Simulation summary

Formula	Symmetry	System	Theory	Remark	Result
Rb3KCl4F4	Amm2, no. 38	+3.6% [001]/[100] shear strain	DFT-HSE06	-	calculated minimum direct band gap 4.777 eV; strain-induced change in total energy 0.286 meV per atom; shearing stress (τ) 0.101 GPa
NiNb2	I4/mcm, no. 140	-	DFT-PBEsol	-	product of resistivity and electron mean free path in the ab plane 8.890 10⁻¹⁶ Ω m²; ρ0λ along c 7.694 10⁻¹⁶ Ω m²; ν_VRH 0.358; isotropic aggregate VP 5.767 km/s; polycrystalline transverse sound velocity 2.714 km/s; elastic Debye temperature θD 366.8 K
AgTiF6	P-1, no. 2	biaxial ε∥ = +0.5%, (001) plane	MACE-MPA-0 (machine-learned potential)	without LO-TO splitting	highest Γ-point phonon frequency 601 cm-1
Nb6C2O3N	Cm	-	MACE-MPA-0 (machine-learned potential)	doubtful: it relaxed to a cell whose proportions differ from the given one's by over 8%	polycrystalline transverse sound velocity 3.109 km/s; elastic Debye temperature θD 459.7 K
BaMgIn3	I-4m2	+1% biaxial strain in the (001) plane, other dimensions held	DFT-HSE06	without LO-TO splitting	highest Γ-point phonon frequency 186 cm-1
Rb4I3BrF4	Amm2	+1.5% uniaxial strain along [001]	MACE-MPA-0+D3(BJ) (machine-learned potential)	-	V/N 29 Å3/atom
Ga2AlMoSc2	C2/m, no. 12	-	DFT-PBEsol	-	D(E) averaged from about 0.4 eV below to about 0.4 eV above EF 0.704 states/eV per atom; polycrystalline shear modulus in the Voigt-Reuss-Hill approximation 67.84 GPa; E_VRH 170.1 GPa; maximum zone-centre phonon frequency ω_max of the modelled cell 398.1 cm-1; energy of mixing ΔE_mix (reference states: Sc2MoAl3 and Sc2MoGa3, both in space group R-3m) -8.246 meV per atom; ν_VRH 0.254
Rh5Ti	Cmmm, no. 65	at 10 GPa	DFT-PBEsol	-	D(E) averaged from about 0.2 eV below to about 0.2 eV above EF 1.017 states/eV per atom